Calculated properties

According to DFT-r2SCAN, Mn2NiSn3 (Cmmm) has a volume of 19 Å³ per atom.